At the HSE06 level, In2SnTeO8 (space group Cmmm) shows a high-frequency dielectric constant of 3.93, a refractive index of 1.98, an optical birefringence of 0.147, an electronic zero-frequency reflectivity R(0) of 0.108 and an electronic polarizability of 17.5 Å³ per formula unit.